DFT results

PET-MAD-S 1.6+D3(BJ) (machine-learned potential) gives In4AlSb5 (Imm2) an E_form of -0.2 eV atom⁻¹. r2SCAN meta-GGA gives orthorhombic TiO2 (Pnma, no. 62) an E_form of -3.3 eV atom⁻¹. In the lab, TiO2 (phase not stated) shows a formation enthalpy of -944.7 kJ/mol (298 K). SevenNet-0 (machine-learned potential) predicts that monoclinic SnSi7C6Ge2 (Pm, no. 6) has an E_form of 0.1 eV atom⁻¹. DFT (PBEsol) predicts that orthorhombic TiSe (Pnma, no. 62) has an E_form of -1.2 eV atom⁻¹. In the lab, TiSe (phase not stated) shows a formation enthalpy of -222 kJ/mol (298.15 K, provisional value, uncertainty 42 kJ/mol, phase homogeneity range uncertain, calorimetry). DFT (PBEsol) gives trigonal Na6S5O (P31m, no. 157) an E_form of -0.9 eV atom⁻¹. DFT (PBE) gives orthorhombic BaSrCuO3 (Imm2, no. 44) (remark: doubtful: it includes the strain energy of another functional's geometry) an E_form of -2.1 eV atom⁻¹. revTPSS predicts that ullmannite-type PdSbTe (remark: doubtful: it includes the strain energy of another functional's geometry) has an E_form of -0.4 eV atom⁻¹. DFT (PBEsol) predicts that PdAg2ZnAl4 (Amm2) has an E_form of -0.2 eV atom⁻¹. DFT (PBE) gives TaVN2 (Amm2) an E_form of -1.1 eV atom⁻¹. PET-OMat-S (machine-learned potential) gives tetragonal BeTiNi2 (P4/mmm, no. 123) an E_form of -0.4 eV atom⁻¹. rev-vdW-DF2 gives LaPtGa (P-62m) (remark: doubtful: it includes the strain energy of another functional's geometry) an E_form of -1.0 eV atom⁻¹. PBE+D3(BJ) gives orthorhombic Al4Sb3Bi (Pmm2, no. 25) (remark: doubtful: it includes the strain energy of another functional's geometry) an E_form of 0.0 eV atom⁻¹. SevenNet-l3i5 (machine-learned potential) gives monoclinic La3LuO6 (Cm, no. 8) an E_form of -3.5 eV atom⁻¹. r²SCAN+rVV10 predicts that monoclinic HfTaTe4 (P2/m, no. 10) (remark: doubtful: it includes the strain energy of another functional's geometry) has an E_form of -0.7 eV atom⁻¹. DFT-LDA predicts that WC-type NbN (P-6m2) (remark: doubtful: it includes the strain energy of another functional's geometry) has an E_form of -1.6 eV atom⁻¹. As measured, NbN (phase not stated) has a formation enthalpy of -1.28 eV/atom (298 K). DFT (PBE) predicts that triclinic Cs2NaLiSiO4 (P1, no. 1) has an E_form of -2.1 eV atom⁻¹.